First-principles data

Gd-doped, O-deficient tetragonal HfO2 (P42/nmc) with Gd on 6.25% of cation sites and compensating vacancies on 1.56% of O sites, clamped to the polar phase's (111) plane at +3% biaxial strain, in its own lowest orientation, one quasi-random Hf30Gd2O63 cell
functional: PBEsol
remark: the same calculation in r2SCAN+rVV10 missed its lab check; the tetragonal cell is distorted, and is tetragonal only on average
tr(ε^S)/3 (static, relative): 28.4
clamped out-of-plane static dielectric constant, with the fourfold axis tilted about 55° from the normal: 24.1
smallest principal component of the clamped static dielectric tensor: 20.5
intermediate principal static dielectric constant (strain-clamped): 29.2
maximum principal static dielectric constant, strain-clamped: 35.5

V_O defect in amorphous Ga-Zn oxide, Ga/Zn = 1/1, mean over 15 sites with 2 Ga + 1 Zn around the O site
functional: HSE06
remark: a learned potential made the glass; not checked against measurements
lowest single-hop vacancy migration barrier, charge +2: 0.79 eV

tetragonal (P42/nmc) Hf0.5Zr0.5O2 co-doped with 6.25 at.% Gd and 6.25 at.% Ta (cation basis), stress-free, one quasi-random Hf14Zr14Gd2Ta2O64 cell
functional: r²SCAN+rVV10
remark: not checked against measurements
average high-frequency dielectric constant ε∞: 4.93

NiAl(110) surface carrying 1.1 Cl atoms per nm² on its terrace, etch step *Al + *Cl → AlCl(g) (the Al is an adatom, and takes Cl from the terrace), 0.92 nm² cell
functional: r²SCAN+rVV10
Bader charge of the reacting Cl atom at the transition state: -0.78 e